Within r²SCAN, Ti7Si3 (I4) is found to have a maximum local magnetic moment of 0.41 Bohr magnetons, a μ_0M_s of 0.00 T, an abs(P(EF)) of 0.00 % and an energy advantage of parallel spin alignment over the best alternative arrangement of -9 meV per magnetic atom. Hf2V5Ni3 (Pmma) was studied in r²SCAN (remark: the magnetic order is undecided), where its maximum local magnetic moment equals 1.01 Bohr magnetons, its μ_0M_s equals 0.08 T, its abs(P(EF)) equals 13 % and its energy advantage of parallel spin alignment over the best alternative arrangement equals -2 meV per magnetic atom. Within r²SCAN, Li₂MnN₂ (P4₂/nmc, no. 137) (remark: the magnetic order is undecided) is found to have a maximum local magnetic moment of 2.56 Bohr magnetons, a μ_0M_s of 0.00 T, an abs(P(EF)) of 0.00 % and an energy advantage of parallel spin alignment over the best alternative arrangement of -2 meV per magnetic atom. Within r²SCAN, V₂OSe₂ (I4/mmm, no. 139) is found to have a maximum local magnetic moment of 1.27 Bohr magnetons, a μ_0M_s of 0.00 T, an abs(P(EF)) of 0.00 % and an energy advantage of parallel spin alignment over the best alternative arrangement of -36 meV per magnetic atom. Within r2SCAN+U, LiAlMo4O8 (F-43m) is found to have a maximum local magnetic moment of 1.64 Bohr magnetons, a μ_0M_s of 0.00 T and an energy advantage of parallel spin alignment over the best alternative arrangement of -308 meV per magnetic atom. Within r2SCAN+rVV10, MnAuNbS₄ (P3m1, no. 156) (remark: the magnetic order is undecided) is found to have a maximum local magnetic moment of 3.30 Bohr magnetons, a μ_0M_s of 0.28 T, an abs(P(EF)) of 51 % and an energy advantage of parallel spin alignment over the best alternative arrangement of 0.0 meV per magnetic atom. Within r²SCAN, Zr₅GaBi (P2₁/m, no. 11) (remark: the magnetic order is undecided) is found to have a maximum local magnetic moment of 0.16 Bohr magnetons, a μ_0M_s of 0.01 T, an abs(P(EF)) of 2 % and an energy advantage of parallel spin alignment over the best alternative arrangement of 0.0 meV per magnetic atom. Fe6CoPt (Pm-3) was studied in r²SCAN, where its maximum local magnetic moment equals 2.91 Bohr magnetons, its μ_0M_s equals 2.22 T, its abs(P(EF)) equals 23 % and its energy advantage of parallel spin alignment over the best alternative arrangement equals 176 meV per magnetic atom.